DFT results

clean Ru(0001), reaction Ru(acac)2(CO)2 → Ru(acac)2(CO)* + CO* (Ru(acac)2(CO)2 = bis(acetylacetonato)dicarbonylruthenium) at a full inhibitor layer of butanethiol (bound by BuSH → C4H9S* + ½ H2; 5.7 per nm²), less one molecule per cell,, at a gas pressure of 10 Pa, in a 1.57 nm² simulation cell
functional: transition-state theory on r²SCAN+rVV10
remark: not checked against measurements; a higher saddle may lie on the way; a product has no bond to the surface, and might desorb; from a constrained structure, not a true saddle; other bonds change too; the inhibitors move aside, over an unknown barrier; the product can fall back, so it assumes a further step that takes 1 s; with estimated vibrations
log10 of the net rate per site in s⁻¹, ignoring competing reactions (150 °C): -33.2
log10 of the net rate per site in s⁻¹, ignoring competing reactions (250 °C): -29.9
log10 of the net rate per site in s⁻¹, ignoring competing reactions (350 °C): -27.6

TiN(100) (clean surface), reaction [C6H5N]H* + AlH3(NMe3) → [C6H5N]AlH2(NMe3)* + H2 (AlH3(NMe3) = trihydrido(trimethylamine)aluminium) at a full inhibitor layer of aniline (bound by aniline → C6H6N* + ½ H2; 4.5 per nm²), at a gas pressure of 10 Pa, in a 1.78 nm² simulation cell
functional: transition-state theory on r²SCAN+rVV10
remark: not checked against measurements; its electronic state is in doubt; with estimated vibrations
log10 of the net rate per site in s⁻¹, ignoring competing reactions (150 °C): -20.9
log10 of the net rate per site in s⁻¹, ignoring competing reactions (250 °C): -16.9
log10 of the net rate per site in s⁻¹, ignoring competing reactions (350 °C): -14.1